Calculated properties

ωB97M-V/SMD//B3LYP-D4 predicts that the second intermediate of the Si(OH)F2–NHSiH3 cluster (modelling silicon nitride) during aqueous cleavage of its Si–N bond by H3PO4 with H3O⁺ (3 further explicit waters, etchant at 1 mol/L, its parts already together, associative path; at this point: adduct) has a Si-N WBO (bond to leaving group) of 0.45, an intrinsic atomic orbital partial charge on the central silicon atom of 1.96 e and an IAO charge on the leaving N of -0.95 e.

ωB97M-V/SMD//B3LYP-D4 gives the second transition state in the aqueous cleavage of the Si-N bond of Si(OH)3-NHSiH3 (a cluster model of silicon nitride) by water (4 further explicit waters, in pure water, associative path; at this point: H transfer) a Si-N WBO (bond to leaving group) of 0.41, an intrinsic atomic orbital partial charge on the central silicon atom of 1.83 e and an IAO charge on the leaving N of -0.94 e.

ωB97M-V/SMD//B3LYP-D4 gives the third transition state in the aqueous cleavage of the Si-N bond of Si(NH2)2(OH)-N(SiH3)2 (a cluster model of silicon nitride) by HF with HCl (3 further explicit waters, etchant at 1 mol/L, its parts already together, associative path; at this point: Si-O forms) a Si-N WBO (bond to leaving group) of 0.69, an intrinsic atomic orbital partial charge on the central silicon atom of 1.83 e, an IAO charge on the leaving N of -1.34 e and a WBI of the forming Si–O bond of 0.08.

ωB97M-V/SMD//B3LYP-D4 predicts that the second intermediate for Si-N bond breaking in silicon nitride wet etching (cluster model SiF3-NHSi(OH)3, aqueous, H2O attack assisted by H3PO4) (3 further explicit waters, etchant at 1 mol/L, associative path; at this point: adduct) has a Si-N WBO (bond to leaving group) of 0.48, an intrinsic atomic orbital partial charge on the central silicon atom of 2.02 e, an IAO charge on the leaving N of -0.98 e and a Wiberg bond order (WBO) of the new silicon–oxygen bond of 0.64.

ωB97M-V/SMD//B3LYP-D4 predicts that the intermediate in the aqueous cleavage of the Si-N bond of Si(OH)3-NHSiH3 (a cluster model of silicon nitride) by acid hydrolysis with H3O⁺ (6 further explicit waters, etchant at 1 mol/L, associative path; at this point: adduct) has a Si-N WBO (bond to leaving group) of 0.43, an intrinsic atomic orbital partial charge on the central silicon atom of 1.86 e and an IAO charge on the leaving N of -0.94 e.

ωB97M-V/SMD//B3LYP-D4 predicts that TS2 of aqueous Si-N scission by OH⁻ (silicon nitride modeled as the cluster Si(OH)3-NHSiH3) (4 further explicit waters, etchant at 1 mol/L, associative path; at this point: H transfer) has a Si-N WBO (bond to leaving group) of 0.49, an intrinsic atomic orbital partial charge on the central silicon atom of 1.82 e and an IAO charge on the leaving N of -1.05 e.

ωB97M-V/SMD//B3LYP-D4 gives INT2, acid hydrolysis of the Si–N bond of cluster SiF3–NHBH2 (models SiBN) with H3O⁺ in water (3 further explicit waters, etchant at 1 mol/L, associative path; at this point: adduct) a Si-N WBO (bond to leaving group) of 0.64, an intrinsic atomic orbital partial charge on the central silicon atom of 1.95 e and an IAO charge on the leaving N of -0.94 e.

ωB97M-V/SMD//B3LYP-D4 gives the intermediate in the aqueous cleavage of the Si-N bond of Si(NH2)3-NH2 (a cluster model of silicon nitride) by HF (no further explicit waters, etchant at 1 mol/L, associative path; at this point: adduct) a Si-N WBO (bond to leaving group) of 0.38, an intrinsic atomic orbital partial charge on the central silicon atom of 1.77 e, an IAO charge on the leaving N of -0.77 e and a Wiberg bond order (WBO) of the new silicon–fluorine bond of 0.48.